Computed values

compound, symmetry, system, functional, remark, substitution energy E_sub [eV]
lanthanum indium arsenide La5In2As, I4/mcm, "germanium on the arsenic site, 1-in-4 replacement", DFT-PBEsol, -, 0.88
Ir-Rh-Pt compound IrRh2Pt, P4/mmm, "gold on the rhodium site, 1-in-16 replacement", DFT-r2SCAN, -, 0.98
Ba-Au compound Ba3Au4, R-3, "copper on the gold site (site 1 of 3), 1-in-16 replacement", r2SCAN+SOC, doubtful: it includes the strain energy of another functional's geometry, 1.43
PdTeI, P42/mmc, "bromine on the tellurium site, 1-in-8 replacement", optPBE-vdW, -, -0.10
chalcopyrite CuBSe2, I-42d, "sodium on the copper site, 1-in-8 replacement", PET-OMat-S (machine-learned potential), -, -0.54
BN, F-43m, "Hg substituting for B, 1 in 27", DFT-PBEsol, -, 14.41
LaNiBi, P63/mmc, "Cd substituting for Bi, 1 in 12", r2SCAN+rVV10, -, 1.94
Cr-Ir compound CrIr3, Pm-3m, "germanium on the chromium site, 1-in-8 replacement", DFT-r2SCAN, -, 1.12
SiSe2, P21/c, "lead on the silicon site (site 2 of 2), 1-in-8 replacement", PET-OMAD-S (machine-learned potential), doubtful: it includes the strain energy of another functional's geometry, 1.38
Y-Pd-Ag-Al compound Y2Pd3AgAl4, C222, "gold on the palladium site (4-fold site), 1-in-9 replacement", r2SCAN-L, doubtful: it includes the strain energy of another functional's geometry, 0.36
Si2Se, -, "bismuth on the selenium site in a sheet, 1-in-16 replacement", DFT-PBEsol, -, 1.32
tin germanide Sn2Ge5, P-1, "phosphorus on the germanium site (site 2 of 5), 1-in-20 replacement", DFT-HSE06, doubtful, 0.61
Cu3Au-type Pt3Ti, -, "scandium on the platinum site, 1-in-24 replacement", DFT-HSE06, doubtful: it includes the strain energy of another functional's geometry, 0.27
K2NaInBr4, P2/m, "Tl substituting for In, 1 in 4", DFT-r2SCAN, -, -0.52
barium indium antimonide BaIn2Sb, P4mm, "germanium on the indium site, 1-in-16 replacement", DFT-HSE06, -, 0.83
Ta-W compound TaW3, P4/mmm, "scandium on the tantalum site, 1-in-8 replacement", N12, doubtful: it includes the strain energy of another functional's geometry, 1.26
Sc-Ir compound Sc2Ir, Fd-3m, "tungsten on the scandium site (6-fold site), 1-in-16 replacement", TM, -, 0.85
Pt-Al compound Pt2Al3, P-3m1, "iridium on the aluminum site (11-fold site), 1-in-27 replacement", DFT-PBEsol, -, 2.69
TiTaMoRu, F-43m, "Sc substituting for Ta, 1 in 8", DFT-PBEsol, -, 0.85
zinc hafnium tin oxide Zn4HfSnO8, P2/m, "fluorine on the oxygen site (next to 2 Sn and 2 Zn), 1-in-16 replacement", DFT-r2SCAN, -, 0.81
stannite-type SnCdCu2Se4, -, "beryllium on the copper site, 1-in-10 replacement", optPBE-vdW, doubtful: it includes the strain energy of another functional's geometry, -0.49
Ir-Rh compound Ir7Rh, Fm-3m, "gold on the iridium site (next to 10 Ir and 2 Rh), 1-in-28 replacement", MACE-MPA-0 (machine-learned potential), -, 1.26
Sr3NBi, Pm-3m, "germanium on the nitrogen site, 1-in-7 replacement", r2SCAN+D3(BJ)-ATM, -, 3.31
Ca-La-Pt-Sn compound CaLaPt4Sn2, P-6m2, "lead on the tin site, 1-in-8 replacement", optB86b-vdW, doubtful: it includes the strain energy of another functional's geometry, 0.84